{"compound": "Zr3GeN2", "space_group": "P63/mmc", "method": "r²SCAN", "reflectance (450 nm) [%]": 60, "reflectance (550 nm) [%]": 67, "reflectance (633 nm) [%]": 69, "reflectance (650 nm) [%]": 70}
{"compound": "hexagonal Y₂Zn₆Sn₃", "space_group": "P-62m, No. 189", "method": "r²SCAN", "reflectance (450 nm) [%]": 66, "reflectance (550 nm) [%]": 64, "reflectance (633 nm) [%]": 63, "reflectance (650 nm) [%]": 63}
{"compound": "trigonal LaPt₂ZnGa₂", "space_group": "P-3m1, No. 164", "method": "r²SCAN", "reflectance (450 nm) [%]": 41, "reflectance (550 nm) [%]": 48, "reflectance (633 nm) [%]": 56, "reflectance (650 nm) [%]": 59}
{"compound": "tetragonal YCu₂Au₄", "space_group": "I4/mmm, No. 139", "method": "r²SCAN", "reflectance (450 nm) [%]": 53, "reflectance (550 nm) [%]": 60, "reflectance (633 nm) [%]": 66, "reflectance (650 nm) [%]": 68}